Simulation summary

According to scalar-relativistic LDA, an isolated system of one neutral strontium atom and one neutral yttrium atom (lowest electronic state found, relative to the separate atoms) (remark: not checked against measurements) has an interaction energy (1.3 Å apart) of 63.24 eV, an interaction energy (1.4 Å apart) of 43.43 eV, an interaction energy (1.5 Å apart) of 29.86 eV, an interaction energy (1.6 Å apart) of 20.43 eV, an interaction energy (1.8 Å apart) of 9.482 eV and an interaction energy (2 Å apart) of 4.390 eV.